{"compound": "Mg2PdSn2(001)", "space_group": "I4_1/amd, No. 141", "system": "14.7-Å-thick slab", "method": "r2SCAN+D3(BJ)-ATM", "electronic DOS in a window of about ±0.2 eV centered on the Fermi energy [states/eV per atom]": 0.373}
{"compound": "ordered WS0.5Te1.5", "space_group": "Pm, No. 6", "system": "2D sheet, 1 layer thick", "method": "LDA", "remark": "doubtful: it includes the strain energy of another functional's geometry", "enthalpy of formation [eV/atom]": -0.27}